Calculations on the Y–Ti complex (Y_Hf–Ti_Hf) in ferroelectric orthorhombic hafnium oxide (charge 0, spin 1/2, about C1 symmetry, nucleus: Hf with 7 O at 2.04 to 2.22 Å, 3.19 Å from the atom with the most spin) with HSE06 (remark: hardly checked against measurements for such a metal; a lower, rearranged state exists; the electron may be partly the host's own; the isotropic part lacks core polarization) yield a ¹⁷⁷Hf principal hyperfine coupling constant (smallest in magnitude) of -5.12 MHz, a ¹⁷⁷Hf HFC principal value A_ii (second largest in magnitude) of -5.45 MHz and a largest-magnitude principal value of the ¹⁷⁷Hf hyperfine tensor of -5.87 MHz.